compound & symmetry & system & functional & remark & result \\
\hline
gamma-Ge3N4 & Fd-3m & - & PET-OMAD-S (machine-learned potential) & - & V/N 9.9 Å^3/atom \\
PbSnTe$_{2}$ & Pmma & +0.5% biaxial strain in the (001) plane & optB88-vdW & doubtful & N(E) within ~0.2 eV of E$_{F}$ 0.063 states/eV per atom \\
MgO & Fm-3m & +2% biaxial strain in the (001) plane & GGA-PBEsol & - & electron effective mass 0.33 m₀ \\
Ga4SnO8 & C2/m & +1.5% biaxial strain in the (100) plane & GGA-PBE & - & V/N 12.2 Å^3/atom \\